Formula, Space group, System, Method, Result
ZrNi2In5, I4/mmm, -, PBEsol, density of states N(E) averaged over approximately EF ± 0.2 eV 0.369 states/eV per atom
monoclinic Rb₂Si₂Se₅, C2/c, (001)-plane biaxial strain: -1.2%, HSE06, cell volume per atom 34.2 Å^3/atom
orthorhombic CH₄N₂Se, Pmc2₁, -, B3PW91, calculated bandgap energy 4.41 eV
triclinic C₆H₁₀INO₂, P1̄, under 8 GPa pressure, DD-r²SCANH, calculated bandgap energy 6.19 eV